Simulation summary

## LaH2Cl, neutral V_H center (6-fold site) in a sheet, 72-atom supercell
vdW-DF2 results
ionization energy: 4.96 eV

## Zr4GeC2As(11-20) (P-6m2), t_film = 8.4 Å
HSE06 hybrid DFT results
density of states within about 0.2 eV of the Fermi level: 0.277 states/eV per atom

## YMn4Si2(110) (Cmmm), t_film = 14.7 Å
DFT-LDA results
density of states within about 0.2 eV of the Fermi level: 0.853 states/eV per atom

## ordered Ta0.6Nb0.4C(010) (Immm), t_film = 8.9 Å
r²SCAN+rVV10 results
work function: 3.52 eV

## Pt6Zn2PbSb3 (Pm)
DFT (PBEsol) results
bulk modulus: 129 GPa

## TaNb2W8 (C2/m)
r2SCAN meta-GGA results
shortest distance between two atoms: 2.742 Å

## PdNi6 (I4/mmm), Au_Ni center (site 2 of 3), substitution level 1/30
PET-OMat-S (machine-learned potential) results
substitution energy: 0.37 eV

## Ba5Ca, (10-10)-oriented slab, ~13 Å thick ({11-20} of the parent hexagonal lattice), outermost Ba replaced by La
DFT (PBEsol) results
calculated band gap: 0.00 eV

## Pt4Pd3Ni (C2/m), neutral Ni-on-Pd antisite (next to 2 Ni, 2 Pd and 8 Pt), 32-atom cell
DFT (PBEsol) results
density of states within about 0.4 eV of the Fermi level: 1.526 states/eV per atom
spin polarisation near the Fermi level: -19.65 %
net spin moment of the cell: 8.104 μB
largest spin moment on one atom: 0.806 μB

## AlInGe2O7 (Imma)
r2SCAN meta-GGA results
hole mass (harmonic mean over directions): 1.612 m_e

## PtPd5Ag4 (P4/mmm), neutral O_i center, 40-site supercell, all Δμ = 0 relative to the elemental phases
r2SCAN meta-GGA results
defect formation energy: 1.13 eV

## Ti3RhCo4Ir4 (P2/m)
r²SCAN+rVV10 results
energy of formation: -0.51 eV/atom